First-principles data

Sr5OS4 (I4) by r2SCAN+rVV10 -> in-plane (ab) hole effective mass 0.79 mₑ, c-axis hole mass m_h,c 2.6 mₑ
Rb2CaNiF6 (Fm-3m) by r2SCAN+U -> average Bader volume of Rb 23.5 Å³, average Bader volume of Ca 11.2 Å³, average Bader volume of Ni 8.7 Å³, average Bader volume of F 14.5 Å³